According to PBEsol, the (100) surface of Ga5NP4 (space group Imm2) (3.7 Å film) has a surface energy γ of 0.6 J/m2.